crystal & symmetry & theory & formation energy [eV per atom] \\
\hline
K2Pd2Sn & #164 & r²SCAN & -0.34 \\